DFT results

Si (Fd-3m, no. 227), substitutional B on the Si site at the 90° Shockley partial dislocation, Burgers vector 1/6⟨112⟩, line along ⟨110⟩, glide plane (111), core structure: glide set, with the double-period reconstruction, one defect per 15.4 Å of line by r2SCAN meta-GGA (remark: this method missed its lab check) -> defect–dislocation binding energy for q = -1, positive for attraction 0.40 eV